compound & system & method & remark & adsorption energy (negative if bound) [eV] \\
\hline
SiH2(NMe2)2 adsorbed on hydroxylated monoclinic HfO2(-111), with 2.3 terminal OH and 2.3 bridging OH per nm² & undissociated, 0.76 molecules/nm² & RPBE-D3//r²SCAN+rVV10 & not checked against measurements; a bond of the surface opens & -1.02 \\